First-principles data

1. Fe2CoNi (Cmcm): EAM (force field) (remark: doubtful: it relaxed to a cell whose proportions differ from the given one's by over 8%) lowest zone-center optical phonon frequency (negative if imaginary) 73.08 1/cm
2. ordered Al0.5InGa0.5O3 (P-6m2), Zn_{In}, 1 in 6: PBE energy of substitution 2.29 eV
3. Mg3La3TlGa2 (P3), La_{Mg}^×, 27-atom cell, from the pure elements: LDA (remark: doubtful: it includes the strain energy of another functional's geometry) energy of formation 0.66 eV
4. ordered Sn0.75Ge0.25S0.5Se1.5 (P-3m1): PBE+D3(BJ) a-axis lattice constant 3.742 Å, lattice constant c 23.70 Å
5. ordered LiAl0.5Ga0.5Te2 (I-4): PET-OMat-S (machine-learned potential) vt (polycrystal) 1.819 km/s, θD from elastic constants 192.7 K
6. tungsten diphosphide (WP2) (C2/m), (100) face, 14.9 Å film: PBE E_surf 1.51 J/m^2
7. WSi3C4 (P-43m): PBEsol V/N 11.2 A^3/atom
8. ordered Cd0.5Zn0.5Sn0.5Ge0.5O3 (R3), Sn_{i}^×, 40-atom cell, from the pure elements: PBE+D3(BJ) (remark: doubtful: it includes the strain energy of another functional's geometry) energy of formation 2.23 eV
9. InGaPAs (P3m1), Pb substituting for In, 1 in 9: PBEsol+D3(BJ) (remark: doubtful) net spin magnetisation per cell 0.249 μ_B, maximum spin magnetic moment on a single atom 0.045 μ_B
10. cadmium orthosilicate (Cd2SiO4) (Pbam), (010) face, 9.7 Å film: LDA E_surf 1.48 J/m^2
11. LaTiGe2 (Cmcm), (001) face, 8.3 Å film: PBE (remark: doubtful: it includes the strain energy of another functional's geometry) E_surf 1.23 J/m^2
12. CdZnTe2 (P3m1), (11-20) surface, 4.5 Å film: HSE06@PBE calculated bandgap 3.11 eV